Calculated properties

[r2SCAN molecular dynamics] rearranged form of amorphous HfO2 with F, then modified (O replaced by 2 F: 3.3 per nm²), recoil ejection of HfF from the surface, outward-normal kick to HfF (1× Hf-O, 5× Hf-F surface bonds, Hf at −2.21 Å relative to the highest atom), 1.19 nm² cell area, 0 K, one trajectory, 15.31 eV recoil, fragment comprising the kicked atoms and ligands that remained bound to them, less any that dissociated (remark: may be off, as the trajectory didn't conserve energy well; a learned potential made the glass): out-of-plane kinetic energy of the departing fragment at 14.71 fs = 13.64 eV, out-of-plane kinetic energy of the departing fragment at 27.47 fs = 11.13 eV, out-of-plane kinetic energy of the departing fragment at 46.53 fs = 7.47 eV, out-of-plane kinetic energy of the departing fragment at 65.2 fs = 5.61 eV, out-of-plane kinetic energy of the departing fragment at 88.45 fs = 4.05 eV, out-of-plane kinetic energy of the departing fragment at 114.45 fs = 3.18 eV
[r2SCAN molecular dynamics] clean Cu(111) surface after addition of 1.5 H/nm², recoil ejection of Cu from the surface, kick along the outward normal to the Cu atom, which has 9 Cu-Cu and 1 Cu-H bonds to the surface and lies 0.96 Å below the highest atom, 0.66 nm² cell at 0 K, one trajectory after a recoil of 4.851 eV, the departing fragment being the kicked atoms with any ligands that hung on them, less any that have broken away: out-of-plane kinetic energy of the departing fragment at 13.99 fs = 4.52 eV, out-of-plane kinetic energy of the departing fragment at 27.19 fs = 3.99 eV, out-of-plane kinetic energy of the departing fragment at 42.59 fs = 3.21 eV, out-of-plane kinetic energy of the departing fragment at 60.19 fs = 2.31 eV, out-of-plane kinetic energy of the departing fragment at 82.19 fs = 1.40 eV, out-of-plane kinetic energy of the departing fragment at 108.59 fs = 0.80 eV
[r2SCAN molecular dynamics] Cl-modified Si(100) (13.5 Cl atoms/nm² added to the clean p(2×2) buckled-dimer surface), recoil ejection of SiCl3 from the surface, kick along the outward normal to the group SiCl3 as a whole, which has 1 Si-Si bond to the surface and whose Si lies 1.88 Å below the highest atom, 1.18 nm² cell at 0 K, one trajectory after a recoil of 3.445 eV, the departing fragment being the kicked atoms with any ligands that hung on them, less any that have broken away (remark: may be off, as the trajectory didn't conserve energy well): out-of-plane kinetic energy of the departing fragment at 23.68 fs = 2.95 eV, out-of-plane kinetic energy of the departing fragment at 51.5 fs = 2.08 eV, out-of-plane kinetic energy of the departing fragment at 83.3 fs = 1.23 eV, out-of-plane kinetic energy of the departing fragment at 131 fs = 0.36 eV, out-of-plane kinetic energy of the departing fragment at 270.11 fs = 0.13 eV, out-of-plane kinetic energy of the departing fragment at 373.45 fs = 0.11 eV
[r2SCAN molecular dynamics] fluorinated Al₂O₃(0001) (α phase) with bridging F at 15.3 per nm², recoil ejection of AlF from the surface, collective outward surface-normal recoil of 7.416 eV on AlF with its co-shared ligands, 3 Al-O, 2 Al-F and 1 F-Al substrate bonds, Al 0.84 Å below the highest atom, 1.37 nm² cell, 0 K, one trajectory, ejecta = kicked atoms and ligands that came along, less those that separated (remark: may be off, as the trajectory didn't conserve energy well): out-of-plane kinetic energy of the departing fragment at 9.66 fs = 5.33 eV, out-of-plane kinetic energy of the departing fragment at 23.48 fs = 2.95 eV, out-of-plane kinetic energy of the departing fragment at 39.44 fs = 1.73 eV, out-of-plane kinetic energy of the departing fragment at 59.3 fs = 1.70 eV, out-of-plane kinetic energy of the departing fragment at 77.01 fs = 1.26 eV, out-of-plane kinetic energy of the departing fragment at 106.74 fs = 0.32 eV
[r2SCAN molecular dynamics] initially bare amorphous InGaZnO₄ surface modified by 7.7 added HCl per nm², recoil ejection of ZnCl from the surface, collective outward surface-normal recoil of 5.208 eV on ZnCl with its co-shared ligands, 1 Zn-O, 2 Zn-Cl and 1 Cl-Zn substrate bonds, Zn 0.91 Å below the highest atom, 1.16 nm² cell, 0 K, one trajectory, ejecta = kicked atoms and ligands that came along, less those that separated (remark: may be off, as the trajectory didn't conserve energy well; a learned potential made the glass): out-of-plane kinetic energy of the departing fragment at 227.8 fs = 0.36 eV, out-of-plane kinetic energy of the departing fragment at 284.8 fs = 0.18 eV
[r2SCAN molecular dynamics] α-quartz SiO₂(0001), bare surface closed by siloxane (Si–O–Si) bridges, with HF added at 4.9 per nm², recoil ejection of Si(OH)2 from the surface, 19.47 eV recoil of Si(OH)₂ as a whole along the outward surface normal, 2 Si-O bonds to the surface, Si 1.32 Å below the highest atom, 1.44 nm² cell, 0 K, single trajectory, departing fragment = kicked atoms plus any ligands still attached, minus any atoms that broke away: out-of-plane kinetic energy of the departing fragment at 110.17 fs = 0.59 eV, out-of-plane kinetic energy of the departing fragment at 140.72 fs = 0.37 eV, out-of-plane kinetic energy of the departing fragment at 176.39 fs = 0.86 eV